Calculated properties

A (100) slab of MgZnO2 (space group Pmn2_1) (film thickness 5.0 Å) was studied in PBE+D3 (remark: doubtful: it includes the strain energy of another functional's geometry), where its surface energy equals 1.45 J/m2.
A (110) slab of RuCoGa2 (space group P4/mmm) (film thickness 6.2 Å) was studied in DFT-PBEsol, where its surface energy equals 1.87 J/m2.
A (0001) slab of corundum-type titanium sesquioxide (space group R-3c) (film thickness 9.3 Å) was studied in DFT-PBE, where its surface energy equals 1.54 J/m2.
The (100) surface of theta-Al2Cu (space group I4/mcm) (9.1 Å film) was studied in PBEsol+D3(BJ) (remark: doubtful: it includes the strain energy of another functional's geometry), where its surface energy equals 2.01 J/m2.
Within DFT-PBEsol, a (0001) slab of WCoAl (space group P3_112) (film thickness 6.4 Å) is found to have a surface energy of 2.15 J/m2.
Within DFT-r2SCAN, the (0001) surface of C40 VSi2 (space group P6422) (8.4 Å film) (remark: doubtful: it includes the strain energy of another functional's geometry) is found to have a surface energy of 2.09 J/m2.
Within DFT-PBE, a (11-20) slab of Ga4P2AsSb (space group R3m) (film thickness 10.2 Å) is found to have a surface energy of 0.50 J/m2.
Within SevenNet-0 (machine-learned potential), a (11-20) slab of 2H-gallium(III) phosphide (film thickness 5.7 Å) is found to have a surface energy of 0.65 J/m2. Experiment gives GaP (zinc-blende, F-43m) a surface energy of 1.9 J/m² ((110) face).
Within PET-OMat-S (machine-learned potential), a (010) slab of SnGe2STe2 (space group Cm) (film thickness 8.4 Å) is found to have a surface energy of 0.22 J/m2.
A (001) slab of Cu2As (space group P4/nmm) (film thickness 11.9 Å) was studied in LDA (VWN) (remark: doubtful: it includes the strain energy of another functional's geometry), where its surface energy equals 1.00 J/m2.
A (001) slab of CdSe2O5 (space group C2/c) (film thickness 10.4 Å) was studied in DFT-PBEsol, where its surface energy equals 0.21 J/m2.
A (110) slab of TiTaSi4 (space group F222) (film thickness 8.3 Å) was studied in DFT-r2SCAN (remark: doubtful: it includes the strain energy of another functional's geometry), where its surface energy equals 2.57 J/m2.
A (11-20) slab of Y2ScGaN4 (space group R3m) (film thickness 4.9 Å) was studied in PET-OMAD-S (machine-learned potential), where its surface energy equals 2.31 J/m2.
Within DFT-PBEsol, a (001) slab of MnP-type nickel monosilicide (space group Pnma) (film thickness 8.3 Å) is found to have a surface energy of 2.14 J/m2.
Within PET-OMat-S (machine-learned potential), a (100) slab of YNi2Si2 (space group I4/mmm) (film thickness 5.9 Å) is found to have a surface energy of 1.67 J/m2.
Within LAK, a (110) slab of aluminum nitride (space group F-43m) (film thickness 12.4 Å) (remark: doubtful: it includes the strain energy of another functional's geometry) is found to have a surface energy of 2.48 J/m2.
A (11-20) slab of HfNb2VC4 (space group R3m) (film thickness 7.9 Å) was studied in PET-MAD-S 1.6 (machine-learned potential), where its surface energy equals 3.49 J/m2.
Within MACE-MPA-0 (machine-learned potential), a (100) slab of rutile chromium dioxide (space group P4_2/mnm) (film thickness 6.6 Å) is found to have a surface energy of 0.95 J/m2.
A (110) slab of niobium mononitride (space group I4_1md) (film thickness 6.2 Å) was studied in PW91 (remark: doubtful: it includes the strain energy of another functional's geometry), where its surface energy equals 2.73 J/m2.
Within PET-OMat-S (machine-learned potential), a (010) slab of NiVTe4 (space group P2_1/m) (film thickness 5.4 Å) is found to have a surface energy of 0.37 J/m2.
The (100) surface of TiSnO4 (space group Cmmm) (10.0 Å film) was studied in rigid-ion Morse (force field), where its surface energy equals 1.90 J/m2.
A (001) slab of ruthenium(IV) oxide (space group P4_2/mnm) (film thickness 4.6 Å) was studied in optB88-vdW, where its surface energy equals 2.35 J/m2.
A (111) slab of cuprite copper(I) oxide (film thickness 10.0 Å) was studied in vdW-DF-C09 (remark: doubtful: it includes the strain energy of another functional's geometry), where its surface energy equals 1.24 J/m2.
Within DFT (LDA), a (100) slab of AgIn (space group C2/m) (film thickness 12.2 Å) (remark: doubtful: it includes the strain energy of another functional's geometry) is found to have a surface energy of 0.84 J/m2.
A (001) slab of dicopper antimonide (space group P4/nmm) (film thickness 6.1 Å) was studied in PET-OMat-S (machine-learned potential), where its surface energy equals 0.56 J/m2.
Within DFT (LDA), a (0001) slab of La3Sc (space group P6_3/mmc) (film thickness 8.5 Å) is found to have a surface energy of 1.01 J/m2.
Within DFT-PBEsol, a (010) slab of TiSiN2O (space group Cc) (film thickness 11.6 Å) is found to have a surface energy of 1.59 J/m2.
A (10-10) slab of magnesium telluride (space group P6_3mc) (film thickness 8.0 Å) was studied in DFT-PBE, where its surface energy equals 0.33 J/m2.
Within DFT-PBEsol, the (001) surface of rock-salt VC (space group Fm-3m) (8.3 Å film) (remark: doubtful: it includes the strain energy of another functional's geometry) is found to have a surface energy of 1.50 J/m2. In experiments on VC (Fm-3m), the mean surface energy is 1.35 J/m².
Within PBE+D3(BJ), a (110) slab of AuLiGa (space group F-43m) (film thickness 14.9 Å) (remark: doubtful: it includes the strain energy of another functional's geometry) is found to have a surface energy of 0.98 J/m2.
The (100) surface of FeCoNi (space group I4mm) (6.2 Å film) was studied in SevenNet-0 (machine-learned potential), where its surface energy equals 2.21 J/m2.
Within DFT (LDA), a (100) slab of Na4ZrCO6 (space group C2) (film thickness 4.7 Å) (remark: doubtful: it includes the strain energy of another functional's geometry) is found to have a surface energy of 0.65 J/m2.